DFT results

When a surface Ru atom (bonded to 9 Ru, and to Cl and Mo of the adsorbate; 0.1 Å above the adsorbate-free surface's top heavy atom; one of 2 alike) beside intact adsorbed MoCl5 on adsorbate-free Ru(0001) (θ = 0.99 nm⁻²) is calculated with PBEsol ΔSCF on r2SCAN+rVV10 geometries (remark: its lab check passed, but had no case like this), the core-level Ru 3d5/2 binding energy (from the Fermi level, calibrated to one measured line) is 279.82 eV and the core-level Ru 3d5/2 binding-energy shift (relative to the substrate's own line) is -0.17 eV.

We ran RPBE ΔSCF on r2SCAN+rVV10 geometries on a surface Ru atom (bonded to H, 6 Al and 4 Ru, and to S of the adsorbate; 0.2 Å above the adsorbate-free surface's top heavy atom) beside reacted BuSH (split into C4H9S (on Ru) and H (on Ru)) on bare RuAl(110) (coverage 1.00 per nm²) (remark: its lab check passed, but had no case like this; its calibration, in a metal, may not carry over; other products may be lower) and found that its core-level Ru 3d5/2 binding energy (from the Fermi level, calibrated to one measured line) is 279.11 eV.